ZrTi2S3H3Br3 [Cm] was studied in HSE06+D3, where its average distance between Zr and its 3 nearest neighbours equals 2.029 Å and its average distance between Ti and its 3 nearest neighbours equals 1.920 Å. ZrTaAlC [Cm] was studied in DFT (r2SCAN), where its average distance between Zr and its 3 nearest neighbours equals 2.272 Å and its average distance between Ta and its 3 nearest neighbours equals 2.189 Å. Within HSE06+D3, H3 I3 Se3 Ti1 Zr2 [Cm, no. 8] is found to have an average distance between Zr and its 3 nearest neighbours of 2.119 Å and an average distance between Ti and its 3 nearest neighbours of 2.014 Å.